Computed values

| crystal | symmetry | theory | result |
|---|---|---|---|
| HfWC | P31m | hybrid DFT (HSE06) | elastic constant C33 493.1 GPa; elastic constant C44 145.8 GPa; Poisson's ratio (Hill average) 0.277 |
| NbPd$_3$Zn$_2$ | P4/mmm | DFT-PBEsol | elastic constant C33 223.6 GPa; elastic constant C44 105.9 GPa; Poisson's ratio (Hill average) 0.324; longitudinal speed of sound in a polycrystal 5.177 km/s; transverse speed of sound in a polycrystal 2.640 km/s; elastic Debye temperature 362.2 K |
| ScInGaCrO6 | R3 | DFT (r2SCAN) | elastic constant C33 297.4 GPa; elastic constant C44 91.45 GPa; largest spin moment on one atom 2.569 μB; energy of mixing from ScIn2CrO6 and ScGa2CrO6 in the R3 structure 4.065 meV/atom; Poisson's ratio (Hill average) 0.310; longitudinal speed of sound in a polycrystal 7.512 km/s |
| Sc$_3$FeGa$_3$Sn$_2$ | P-62m | DFT-PBEsol | elastic constant C33 156.3 GPa; elastic constant C44 68.24 GPa; Poisson's ratio (Hill average) 0.266; longitudinal speed of sound in a polycrystal 4.853 km/s; transverse speed of sound in a polycrystal 2.739 km/s; elastic Debye temperature 342.1 K |
| MgLa2P2 | P4/mbm | DFT-PBEsol | elastic constant C33 149.2 GPa; elastic constant C44 57.95 GPa; Poisson's ratio (Hill average) 0.236; longitudinal speed of sound in a polycrystal 5.113 km/s; transverse speed of sound in a polycrystal 3.006 km/s; elastic Debye temperature 347.0 K |
| ordered V$_2$In$_{0.5}$Ga$_{0.5}$C | P-6m2 | DFT-PBEsol | elastic constant C33 307.7 GPa; elastic constant C44 132.9 GPa; Poisson's ratio (Hill average) 0.219; longitudinal speed of sound in a polycrystal 7.041 km/s; transverse speed of sound in a polycrystal 4.223 km/s; elastic Debye temperature 602.9 K |
| cesium rubidium gadolinium selenide (CsRb3Gd4Se8) | R-3m | DFT (r2SCAN) | elastic constant C33 67.01 GPa; elastic constant C44 23.04 GPa; highest zone-centre vibration of the computed cell 169.9 cm⁻¹; largest spin moment on one atom 7.024 μB; energy of mixing from RbGdSe2 and CsGdSe2 in the R-3m structure 4.853 meV/atom; Poisson's ratio (Hill average) 0.247 |
| Y6RuGa2 | P-62m | DFT-PBEsol | elastic constant C33 85.11 GPa; elastic constant C44 31.23 GPa; Poisson's ratio (Hill average) 0.349; longitudinal speed of sound in a polycrystal 4.014 km/s; transverse speed of sound in a polycrystal 1.931 km/s; elastic Debye temperature 222.1 K |
| Ti3Nb2Al2 | R-3m | DFT-PBEsol | elastic constant C33 239.5 GPa; elastic constant C44 60.59 GPa; Poisson's ratio (Hill average) 0.366; longitudinal speed of sound in a polycrystal 5.852 km/s; transverse speed of sound in a polycrystal 2.691 km/s; elastic Debye temperature 354.2 K |
| SrAg$_4$Zn | P-6m2 | DFT-PBEsol | elastic constant C33 127.6 GPa; elastic constant C44 25.53 GPa; Poisson's ratio (Hill average) 0.337; longitudinal speed of sound in a polycrystal 3.761 km/s; transverse speed of sound in a polycrystal 1.864 km/s; elastic Debye temperature 227.9 K |
| Pt$_7$Zn$_2$ | P-31m | hybrid DFT (HSE06) | elastic constant C33 353.9 GPa; elastic constant C44 56.14 GPa; highest zone-centre vibration of the computed cell 204.9 cm⁻¹; Poisson's ratio (Hill average) 0.359; longitudinal speed of sound in a polycrystal 4.247 km/s; transverse speed of sound in a polycrystal 1.989 km/s |
| Hf$_2$NiSi$_2$ | P4/mbm | DFT-PBEsol | elastic constant C33 272.8 GPa; elastic constant C44 136.2 GPa; Poisson's ratio (Hill average) 0.254; longitudinal speed of sound in a polycrystal 5.458 km/s; transverse speed of sound in a polycrystal 3.133 km/s; elastic Debye temperature 417.2 K |
| ordered Rb$_{0.8}$K$_{0.2}$F | I4/m | DFT-PBEsol | elastic constant C33 61.00 GPa; elastic constant C44 10.94 GPa; Poisson's ratio (Hill average) 0.283; longitudinal speed of sound in a polycrystal 3.664 km/s; transverse speed of sound in a polycrystal 2.017 km/s; elastic Debye temperature 241.1 K |
| ordered SnSi$_{2.5}$Ge$_{0.5}$C$_3$ | R3m | DFT-PBEsol | elastic constant C33 339.2 GPa; elastic constant C44 46.94 GPa; Poisson's ratio (Hill average) 0.297; Vickers hardness (empirical estimate) 11.29 GPa |
| infinite-layer SrCuO$_2$ | - | DFT (r2SCAN) | elastic constant C33 179.9 GPa; elastic constant C44 56.01 GPa; Poisson's ratio (Hill average) 0.252; longitudinal speed of sound in a polycrystal 6.206 km/s; transverse speed of sound in a polycrystal 3.572 km/s; elastic Debye temperature 499.3 K |
| Pd3Cu2 | P4/mmm | DFT-PBEsol | elastic constant C33 204.8 GPa; elastic constant C44 99.26 GPa; Poisson's ratio (Hill average) 0.372; longitudinal speed of sound in a polycrystal 4.833 km/s; transverse speed of sound in a polycrystal 2.181 km/s; elastic Debye temperature 308.8 K |
| ordered Ta$_{0.5}$Nb$_{0.5}$N | P-6m2 | DFT-PBEsol | elastic constant C33 835.9 GPa; elastic constant C44 245.9 GPa; Poisson's ratio (Hill average) 0.219; longitudinal speed of sound in a polycrystal 7.572 km/s; transverse speed of sound in a polycrystal 4.541 km/s; elastic Debye temperature 680.1 K |
| PdNi$_2$Si$_2$ | P4/mbm | DFT-PBEsol | elastic constant C33 261.7 GPa; elastic constant C44 64.07 GPa; Poisson's ratio (Hill average) 0.341; longitudinal speed of sound in a polycrystal 6.223 km/s; transverse speed of sound in a polycrystal 3.056 km/s; elastic Debye temperature 448.5 K |
| HfCu$_2$Si$_2$ | I4/mmm | DFT-PBEsol | elastic constant C33 255.8 GPa; elastic constant C44 71.91 GPa; Poisson's ratio (Hill average) 0.313; longitudinal speed of sound in a polycrystal 5.410 km/s; transverse speed of sound in a polycrystal 2.824 km/s; elastic Debye temperature 391.5 K |
| V$_7$Pt | I4/mmm | DFT-PBEsol | elastic constant C33 368.1 GPa; elastic constant C44 73.86 GPa; Poisson's ratio (Hill average) 0.329; longitudinal speed of sound in a polycrystal 6.186 km/s; transverse speed of sound in a polycrystal 3.123 km/s; elastic Debye temperature 442.6 K |
| Ti5Pd3 | P4/mmm | DFT-PBEsol | elastic constant C33 210.2 GPa; elastic constant C44 88.52 GPa; Poisson's ratio (Hill average) 0.331; longitudinal speed of sound in a polycrystal 5.646 km/s; transverse speed of sound in a polycrystal 2.838 km/s; elastic Debye temperature 380.5 K |
| TiRh$_5$Ga$_4$ | P4/mmm | DFT-PBEsol | elastic constant C33 286.5 GPa; elastic constant C44 87.30 GPa; Poisson's ratio (Hill average) 0.333; longitudinal speed of sound in a polycrystal 5.576 km/s; transverse speed of sound in a polycrystal 2.793 km/s; elastic Debye temperature 390.4 K |
| MoMn$_2$Si | C2/m | hybrid DFT (HSE06) | elastic constant C33 541.9 GPa; elastic constant C44 167.8 GPa; Poisson's ratio (Hill average) 0.252; longitudinal speed of sound in a polycrystal 7.847 km/s; transverse speed of sound in a polycrystal 4.521 km/s; elastic Debye temperature 658.2 K |
| Y$_2$Rh$_3$Cu | R-3m | hybrid DFT (HSE06) | elastic constant C33 234.3 GPa; elastic constant C44 32.14 GPa; Poisson's ratio (Hill average) 0.361 |